formula & system & functional & remark & Si–Si separation in the transition state of the bond undergoing scission [Å] & magnitude of the imaginary vibrational wavenumber at the saddle point, slab kept rigid [1/cm] & net Bader charge of the adsorbate at the transition state [e] & ZPE(TS) − ZPE(reactant state) [eV] \\
\hline
the reaction Si2Cl6* → 2 SiCl3* on Si-terminated NbSi2(10-12) precovered with 3.9 Si per nm² & 1.53 nm² cell & rev-vdW-DF2 & the search may have missed a lower arrangement of the layer; DFT didn't follow the whole path & 2.41 & 39 & -0.46 & -0.03 \\